Within DFT-PBEsol, ZnNi2Cu3 [P6/mmm] is found to have a lowest optical phonon at the zone centre (negative if imaginary) of -102.2 cm⁻¹.
Within hybrid DFT (HSE06), In2Al5Sb4As3 [R3m] (P = 2 GPa) is found to have a lowest optical phonon at the zone centre (negative if imaginary) of 28.18 cm⁻¹.
SrCaS2 [P4/mmm] (+1.5% biaxial strain in the (001) plane) was studied in WC, where its volume equals 25 Å³ per atom.
ScInSb2S6 [R3m] (+3% biaxial strain in (0001), no Poisson relaxation) was studied in GW (G₀W₀@PBEsol), where its calculated band gap equals 1.0 eV.